{"formula": "ThB4", "sg": "P4/mbm", "xc": "r²SCAN", "11 component of the elastic stiffness tensor in Voigt notation [GPa]": 475, "12 component of the elastic stiffness tensor in Voigt notation [GPa]": 69.5, "13 component of the elastic stiffness tensor in Voigt notation [GPa]": 65.2, "33 component of the elastic stiffness tensor in Voigt notation [GPa]": 487, "44 component of the elastic stiffness tensor in Voigt notation [GPa]": 171, "66 component of the elastic stiffness tensor in Voigt notation [GPa]": 184}
{"formula": "SnNbTe2", "sg": "P-6m2", "xc": "r2SCAN+rVV10", "formation enthalpy [eV/atom]": -0.34}
{"formula": "Rh2Zn5", "sg": "Pbam", "xc": "r²SCAN", "per-atom electron population of the occupied Rh(4d) states": 8.9, "EF-referenced center of mass of the occupied Rh 4d partial DOS [eV]": -2.70, "per-atom electron population of the occupied Zn(3d) states": 10, "EF-referenced center of mass of the occupied Zn 3d partial DOS [eV]": -7.55}
{"formula": "Tl4SnS4", "sg": "P2_1/c", "xc": "r2SCAN+rVV10", "mean Bader charge on thallium atoms [e]": 0.58, "mean Bader charge on tin atoms [e]": 1.56, "mean Bader charge on sulfur atoms [e]": -0.97}
{"formula": "Sr3Si8P14", "sg": "P21/c", "xc": "r²SCAN", "distance to the convex hull [meV/atom]": 0.0, "atomization energy per atom [eV/atom]": 4.12, "density ρ [g/cm^3]": 2.83}
{"formula": "La3Zn4Ge2", "sg": "C2/m", "xc": "r²SCAN", "44 component of the elastic stiffness tensor in Voigt notation [GPa]": 49.9, "55 component of the elastic stiffness tensor in Voigt notation [GPa]": 27.4, "66 component of the elastic stiffness tensor in Voigt notation [GPa]": 56.2, "15 component of the elastic stiffness tensor in Voigt notation [GPa]": -12.9, "25 component of the elastic stiffness tensor in Voigt notation [GPa]": 6.1, "35 component of the elastic stiffness tensor in Voigt notation [GPa]": -10.9}
{"formula": "Y2PSe", "sg": "R-3m", "xc": "r²SCAN", "formation enthalpy [eV/atom]": -2.05}
{"formula": "Na2PaTiS4", "sg": "P2/m", "xc": "r²SCAN", "per-atom electron population of the occupied Pa(6d) states": 2.7, "per-atom electron population of the occupied Pa(5f) states": 1.8, "EF-referenced center of mass of the occupied Pa 5f partial DOS [eV]": -1.83, "per-atom electron population of the occupied Ti(3d) states": 2.7, "EF-referenced center of mass of the occupied Ti 3d partial DOS [eV]": -2.18, "per-atom electron population of the occupied S(3p) states": 4.7}
{"formula": "RbPbCuCl6", "sg": "C2", "xc": "r2SCAN+rVV10", "formation enthalpy [eV/atom]": -1.22}
{"formula": "MgRhAg2", "sg": "P4/mmm", "xc": "r²SCAN", "λ_dip (reflectance) [nm]": 410, "reflectivity at the dip wavelength [%]": 52}
{"formula": "C4H2O4Pb", "sg": "P2_1/c", "xc": "r2SCAN+rVV10", "mean Bader charge on lead atoms [e]": 1.51, "mean Bader charge on hydrogen atoms [e]": 0.13, "mean Bader charge on carbon atoms [e]": 0.82, "mean Bader charge on oxygen atoms [e]": -1.26}
{"formula": "CuGaSn", "sg": "F-43m", "xc": "r²SCAN", "remark": "metallic, and in good metals electrons carry most of the heat", "Wiedemann–Franz electronic thermal conductivity at room temperature [W/mK]": 80, "K/μ": 3.20, "longitudinal acoustic velocity [km s⁻¹]": 3.93, "transverse sound velocity [km s⁻¹]": 1.85, "Debye-averaged speed of sound [km s⁻¹]": 2.08, "Debye temperature [K]": 232, "minimum lattice thermal conductivity [W/mK]": 0.60}
{"formula": "K5Eu2Si4O13F", "sg": "P2_1/m", "xc": "r²SCAN", "per-atom electron population of the occupied K(3p) states": 6.0, "centre of gravity of the occupied K 3p states with respect to the top of the valence band [eV]": -12.29, "per-atom electron population of the occupied Eu(5d) states": 1.2, "centre of gravity of the occupied Eu 5d states with respect to the top of the valence band [eV]": -2.96, "per-atom electron population of the occupied Eu(4f) states": 6.2, "centre of gravity of the occupied Eu 4f states with respect to the top of the valence band [eV]": -0.86}
{"formula": "Y2MnN3", "sg": "Immm", "xc": "HSE06", "theoretical Eg (direct) [eV]": 1.31}
{"formula": "Pt2Bi3Sb", "sg": "P21", "case": "121Sb Mössbauer spectrum", "xc": "r2SCAN+rVV10", "chemical isomer shift of antimony with respect to InSb [mm/s]": -0.40, "electric quadrupole interaction parameter eQV_zz for antimony [mm/s]": -2.08, "EFG tensor eigenvalue Vzz for Sb [×10²¹ V/m²]": 4.74, "(Vxx − Vyy)/Vzz at the Sb site": 0.34}
{"formula": "C10H18P2Sn", "sg": "C2/c", "xc": "r2SCAN+rVV10", "minimum C–H interatomic distance [angstrom]": 1.09, "dNN(C–C) [angstrom]": 1.51, "minimum C–P interatomic distance [angstrom]": 1.80, "minimum Sn–C interatomic distance [angstrom]": 2.43}
{"formula": "RhPt2Cu", "sg": "P4/mmm", "xc": "r²SCAN", "per-atom electron population of the occupied Rh(4d) states": 8.3, "EF-referenced center of mass of the occupied Rh 4d partial DOS [eV]": -2.38, "per-atom electron population of the occupied Pt(5d) states": 8.9, "EF-referenced center of mass of the occupied Pt 5d partial DOS [eV]": -3.59, "per-atom electron population of the occupied Cu(3d) states": 9.7, "EF-referenced center of mass of the occupied Cu 3d partial DOS [eV]": -2.42}
{"formula": "KSi2O3N", "sg": "P6_322", "xc": "r2SCAN shifted to the HSE06 gap", "n(0)": 1.62, "ion-clamped dielectric constant": 2.61, "real part of the complex refractive index at 589 nm": 1.63, "static electronic birefringence": 0.054, "optical birefringence at 589 nm": 0.059, "Abbe no.": 63}
{"formula": "Rh4IrPt5", "sg": "P-1", "xc": "r²SCAN", "per-atom electron population of the occupied Rh(4d) states": 8.2, "EF-referenced center of mass of the occupied Rh 4d partial DOS [eV]": -2.90, "per-atom electron population of the occupied Ir(5d) states": 7.8, "EF-referenced center of mass of the occupied Ir 5d partial DOS [eV]": -3.60, "per-atom electron population of the occupied Pt(5d) states": 8.8, "EF-referenced center of mass of the occupied Pt 5d partial DOS [eV]": -3.87}
{"formula": "PrMg2", "sg": "Fd-3m", "xc": "r²SCAN", "unscreened free-electron (Drude) plasma energy [eV]": 3.47, "lowest plasmon energy ħω_pl [eV]": 10.93, "plasmonic figure of merit −ε′/ε″ at 633 nm": 0.44, "solar-weighted absorptance of an optically thick sample [%]": 36, "VLT (10 nm film) [%]": 30, "mean interband ε″ (800–2500 nm)": 46}
{"formula": "BiSbCl6", "sg": "P1", "xc": "r2SCAN shifted to the HSE06 gap with spin–orbit coupling", "photon energy hν at the 1 per micron onset of direct absorption [eV]": 2.99, "theoretical absorption onset relative to the band gap [eV]": 0.31, "photon energy hν at the 10 per micron onset of direct absorption [eV]": 3.34, "589 nm absorption coefficient due to k-conserving transitions [per μm]": 0.00, "η_max of an ideal 0.5 μm thick solar cell (direct transitions only) [%]": 5.0}
{"formula": "Y2Zr3Si4", "sg": "P2_1/c", "xc": "r²SCAN", "remark": "metallic, and in good metals electrons carry most of the heat", "Wiedemann–Franz electronic thermal conductivity at room temperature [W/mK]": 9.4, "K/μ": 1.52, "longitudinal acoustic velocity [km s⁻¹]": 6.48, "transverse sound velocity [km s⁻¹]": 3.84, "Debye-averaged speed of sound [km s⁻¹]": 4.25, "Debye temperature [K]": 464, "minimum lattice thermal conductivity [W/mK]": 1.1}
{"formula": "Sr2Ni4AlGe3", "sg": "P-4m2", "xc": "r²SCAN", "unscreened free-electron (Drude) plasma energy [eV]": 4.35, "smallest eigenvalue of the unscreened plasma frequency tensor [eV]": 3.29, "lowest plasmon energy ħω_pl [eV]": 14.55, "plasmonic figure of merit −ε′/ε″ at 633 nm": 0.55, "solar-weighted absorptance of an optically thick sample [%]": 37, "VLT (10 nm film) [%]": 39}
{"formula": "HfNiIrGa", "sg": "F-43m", "xc": "r²SCAN", "11 component of the elastic stiffness tensor in Voigt notation [GPa]": 227, "12 component of the elastic stiffness tensor in Voigt notation [GPa]": 189, "44 component of the elastic stiffness tensor in Voigt notation [GPa]": 87.3}